Calculated properties

When the reaction O-[C3H9Si]* + HfCp(NMe2)3 → O-Hf(C5H5)(NMe2)2* + [C3H9Si]NMe2 (HfCp(NMe2)3 = (cyclopentadienyl)tris(dimethylamido)hafnium) at a full inhibitor layer of (dimethylamino)trimethylsilane (bound by SiMe3(NMe2) + H* → SiC3H9* + C2H7N; 2.8 per nm²), less one molecule per cell, on OH-terminated amorphous SiO₂ (4.1 OH nm⁻²) (surface cell area 1.45 nm²) is calculated with rev-vdW-DF2//r2SCAN+rVV10 (remark: not checked against measurements; one patch of a glass that a learned potential made; the slab has a lower form), the transition-state energy (relative to the separated reactants) is 2.07 eV, the activation barrier (from the adsorbed state) is 2.76 eV, the reaction energy (from the separated reactants to the adsorbed products) is 1.07 eV and the reaction energy (from the separated reactants to the separated products) is -0.08 eV.